Crystal	Space group	Case	Theory	Result
Zn2SiTe4	I-4	neutral v_Zn center, Zn-rich limit	DFT-r2SCAN	formation energy 2.01 eV
Ni12VGe3	P4/mmm	-	r2SCAN+rVV10	formation energy -0.25 eV per atom
Be3Co	P4/mmm	-	DFT-r2SCAN	largest atomic moment 0.89 μB; magnetisation 0.00 T; size of the spin polarisation at Fermi level 0.00 %; lead of parallel spins over the best other order -59 meV per magnetic atom
ordered Hg0.5Zn0.5Te	P-4m2	neutral v_Zn center, Zn-rich limit	r2SCAN+rVV10	formation energy 1.84 eV
YMn6Sn6 (Y166)	P6/mmm	-	DFT-r2SCAN	resistivity times mean free path 18.0 10⁻¹⁶ Ω m²; resistivity times mean free path, along the best axis 15.5 10⁻¹⁶ Ω m²; resistivity times mean free path, along the worst axis 26.6 10⁻¹⁶ Ω m²; spin polarisation of the current, negative for the minority spin 43 %
W2CuDyO8	P2/c	-	DFT-r2SCAN	density 8.23 g/cm³; energy above competing phases 14 meV/atom
MnFeGa2	P4/mmm	double counting: fixed, kelvin: 600	r2SCAN+DMFT at 600 K with a fixed double counting, paramagnetic	paramagnet's gap by DMFT 0.0 eV; paramagnet's largest lasting local moment along one axis by DMFT 2.78 μB; largest instantaneous local moment along one axis by DMFT 3.13 μB
γ-TiCu	P4/nmm	(001) surface	DFT-r2SCAN	adsorption energy of whole H2O in r2SCAN -0.43 eV